Calculated properties

We ran DD-PBE0 on HSE06 geometries on Sn on Si's site next to interstitial C in diamond cubic Si in Fd-3m (charge -1, spin 1/2, about Cs symmetry, nucleus: Si with 3 Si at 2.34 to 2.37 Å and 1 Sn at 2.63 Å, 5.78 Å from the atom with the most spin) (remark: probably depends on the cell's size; the isotropic part lacks core polarization) and found that its ²⁹Si isotropic hf coupling (Axx + Ayy + Azz)/3 is -82.8 MHz and its anisotropic ²⁹Si hyperfine constant b (A∥ = a + 2b) is -5.69 MHz.